Computed values

Within a mean-field microkinetic model on r2SCAN+rVV10//rev-vdW-DF2 (worse than guessing on published processes), the Mo(CO)6/H2O thermal ALD process for Mo on Mo(321) (doses: 10 Pa for 2 s then 100 Pa for 10 s, with 5 s purges) (remark: this model missed its lab check; every site acts as a step edge in the model; the model has no sink for the precursor's carbon, so any that stays limits growth; saturation is unsure, as dense layers rebuild the surface; no growth of Mo, with solid C favoured; that may be false, as this functional puts deposition too far uphill; not yet steady) is found to have a net number of Mo atoms deposited per unit area per cycle at 100 °C of 0.020 atoms/nm².